First-principles data

DFT-r2SCAN gives cubic NbCoRhCu (space group F-43m) a wavelength of the dip in reflectivity of 520 nm and a R_min at the reflectivity dip of 53 %.
DFT-r2SCAN gives rhombohedral YAu2Sb (space group R3m) a wavelength of the dip in reflectivity of 410 nm and a R_min at the reflectivity dip of 47 %.
DFT-r2SCAN predicts that SrY2Mg3 (space group P4/mmm) has a wavelength of the dip in reflectivity of 440 nm and a R_min at the reflectivity dip of 50 %.
DFT-r2SCAN predicts that tetragonal TaPt6Cu (space group P4/mmm) has a wavelength of the dip in reflectivity of 720 nm and a R_min at the reflectivity dip of 58 %.
DFT-r2SCAN gives orthorhombic AgAu3 (space group Cmmm) a wavelength of the dip in reflectivity of 440 nm and a R_min at the reflectivity dip of 37 %.
r2SCAN+rVV10 gives trigonal SbTe2 (space group P-3m1) a wavelength of the dip in reflectivity of 740 nm and a R_min at the reflectivity dip of 25 %.
DFT-r2SCAN gives tetragonal SrNi4Si6 (space group I-42m) a wavelength of the dip in reflectivity of 690 nm and a R_min at the reflectivity dip of 42 %.
DFT-r2SCAN gives orthorhombic V5Co (space group Cmmm) a wavelength of the dip in reflectivity of 460 nm and a R_min at the reflectivity dip of 53 %.
r2SCAN+rVV10 gives trigonal Ca9Sb3N2 (space group P-3m1) a wavelength of the dip in reflectivity of 600 nm and a R_min at the reflectivity dip of 16 %.
DFT-r2SCAN gives tetragonal YbCu4Al8 (space group I4/mmm) a wavelength of the dip in reflectivity of 620 nm and a R_min at the reflectivity dip of 64 %.
DFT-r2SCAN gives orthorhombic HoCoC2 (space group Amm2) a wavelength of the dip in reflectivity of 550 nm and a R_min at the reflectivity dip of 33 %.
DFT-r2SCAN predicts that tetragonal La2Ni4BiAs3 (space group P-4m2) has a wavelength of the dip in reflectivity of 420 nm and a R_min at the reflectivity dip of 38 %.
DFT-r2SCAN predicts that tetragonal Mg9In2Ga (space group P4/mmm) has a wavelength of the dip in reflectivity of 520 nm and a R_min at the reflectivity dip of 79 %.
DFT-r2SCAN predicts that Zr3Zn11 (space group Immm) has a wavelength of the dip in reflectivity of 430 nm and a R_min at the reflectivity dip of 43 %.
DFT-r2SCAN gives NaHg6F12 (space group R-3) a wavelength of the dip in reflectivity of 690 nm and a R_min at the reflectivity dip of 0.0 %.
r2SCAN+U predicts that trigonal Ag2CrO2 (space group P-3m1) has a wavelength of the dip in reflectivity of 460 nm and a R_min at the reflectivity dip of 16 %.
DFT-r2SCAN gives DyRu3B2 (space group P6/mmm) a wavelength of the dip in reflectivity of 510 nm and a R_min at the reflectivity dip of 42 %.
DFT-r2SCAN gives orthorhombic ScMg5 (space group Cmmm) a wavelength of the dip in reflectivity of 450 nm and a R_min at the reflectivity dip of 67 %.
DFT-r2SCAN gives tetragonal Ca2NiPt3As4 (space group P-4m2) a wavelength of the dip in reflectivity of 460 nm and a R_min at the reflectivity dip of 35 %.
DFT-r2SCAN gives rhombohedral Sc4RhCu2Zn (space group R-3m) a wavelength of the dip in reflectivity of 420 nm and a R_min at the reflectivity dip of 35 %.
DFT-r2SCAN gives tetragonal VCrMn (space group P4mm) a wavelength of the dip in reflectivity of 460 nm and a R_min at the reflectivity dip of 48 %.
DFT-r2SCAN gives ScTi2Co2 (space group P4/mbm) a wavelength of the dip in reflectivity of 650 nm and a R_min at the reflectivity dip of 52 %.
DFT-r2SCAN predicts that MgZr4Ag (space group P4/mmm) has a wavelength of the dip in reflectivity of 540 nm and a R_min at the reflectivity dip of 55 %.
DFT-r2SCAN gives Sc4Pd2CuAu (space group R-3m) a wavelength of the dip in reflectivity of 490 nm and a R_min at the reflectivity dip of 21 %.